First-principles data

Calculations on AlF6NaRb2 in P-3m1 with hybrid DFT (HSE06) (remark: without LO-TO splitting) yield a top zone-centre optical mode of 604 cm-1. Calculations on InOSe2Y in P4/nmm with DFT (LDA) (remark: without LO-TO splitting) yield a top zone-centre optical mode of 502 cm-1. With DFT-PBEsol, we obtain for AlO3Pb in P-31m (remark: without LO-TO splitting) a top zone-centre optical mode of 663 cm-1. With DFT-PBEsol, we obtain for isoferroplatinum (FePt3) (uniaxial strain ε = -1.5% along [110]) (remark: not the ground state; without LO-TO splitting) a top zone-centre optical mode of 202 cm-1.